Formula & System & Method & Remark & O 1s core-level binding energy (CLBE, from the surface's pre-adsorption vacuum level, aligned to one measured peak) [eV] & O 1s binding energy shift relative to the substrate peak [eV] \\
\hline
(101) surface of α-cristobalite SiO2 with a single-silanol density of 4.9 nm⁻² & surface O atom (bonded to Si, and to Zn of the adsorbate; 0.2 Å below the adsorbate-free surface's top heavy atom) beside the adsorbed product of the step Zn-O-H* + Hf(NMe2)4 → Zn-O-Hf(NMe2)3* + HNMe2 (earlier: ZnMe2 binds at O-H and loses Me as CH4, then H2O replaces the grafted group's Me with OH, releasing CH4), adsorbed at an areal density of 0.61/nm² & HSE06 ΔSCF on r2SCAN+rVV10 geometries & its lab check passed, but had no case like this; the product may have lower forms & 536.05 & -1.91 \\
amorphous Al2O3 with 7.2 F atoms/nm² & surface O atom (bonded to Al, and to Si of the adsorbate; level with the adsorbate-free surface's top heavy atom) beside intact adsorbed SiF4, adsorbed at an areal density of 0.90/nm² & HSE06 ΔSCF on r2SCAN+rVV10 geometries & its lab check passed, but had no case like this; one small patch, and a learned potential made the glass; the surface is metastable, as it has a lower form; at best metastable, as a reacted form is lower; a bond of the surface opens & 538.48 & 0.76 \\
clean monoclinic HfO2(-111) surface & surface O atom (bonded to 2 Hf, and to Mo of the adsorbate; 0.2 Å above the adsorbate-free surface's top heavy atom) beside the adsorbed product of the step MoO2Cl2 → MoO2Cl* + Cl*, adsorbed at an areal density of 0.76/nm² & HSE06 ΔSCF on r2SCAN+rVV10 geometries & its lab check passed, but had no case like this; the product may have lower forms & 536.55 & 1.06 \\